Calculated properties

A 2D slab of In6TeSe3S2 was studied in PBEsol (remark: doubtful: it includes the strain energy of another functional's geometry), where its energy of mixing from In3Se2S and In3Te2S as such sheets equals -1.635 meV/atom.